First-principles data

Calculations on tetragonal ordered Zr2.5Ti0.5Zn2 in P4/mmm, tetragonal with PET-OMAD-S (machine-learned potential) (remark: doubtful: it relaxed to a cell whose proportions differ from the given one's by over 8%) yield a modulus of rigidity (Hill average) of 25.39 GPa, a Young's modulus (Voigt–Reuss–Hill average) of 70.33 GPa, an elastic modulus C11 of 125.3 GPa, an elastic modulus C12 of 78.08 GPa, an elastic modulus C13 of 101.7 GPa and an elastic modulus C33 of 109.5 GPa.